First-principles data

## amorphous SiO2 with 4.1 Si-CH3 per nm², one impact of a neutral 25 eV Xe atom, incident along the normal, on a line that passes 0.98 Å from H 1.2 Å above the top and 1.54 Å from H 1.4 Å above the top, slab at 0 K, depths below the host's highest atom, negative above it
r²SCAN molecular dynamics results
remark: the total energy wasn't well conserved; one trajectory, not a mean; a learned potential made the glass
instantaneous slab kinetic energy (t = 1.3 fs): 0.00 eV
instantaneous slab kinetic energy (t = 11.8 fs): 0.01 eV
instantaneous slab kinetic energy (t = 22.3 fs): 0.11 eV
instantaneous slab kinetic energy (t = 34.3 fs): 0.94 eV
instantaneous slab kinetic energy (t = 46.3 fs): 2.88 eV
instantaneous slab kinetic energy (t = 61.3 fs): 5.00 eV